As dangling bond backed by one each of As, Ga and In, with an Cl atom added, near the interface of Al2O3 on As-terminated In0.5Ga0.5As(001), 1.3 Å into the In0.5Ga0.5As from interface 2, the lower As-terminated (001) face of In0.5Ga0.5As against Al2O3
functional: HSE
remark: one site in one model; a lower structure may be missing; the passivant doesn't stay bonded at the defect; the defect moves or rebonds away from this site; this method missed its lab check
-1/-2 trap level above the In0.5Ga0.5As valence band edge: 0.51 eV